Computed values

DFT (r2SCAN) run on Rb2Be2BrCl5 (Cm) finished: mean distance from Cl to its nearest neighbour = 1.996 Å, mean distance from Br to its nearest neighbour = 2.238 Å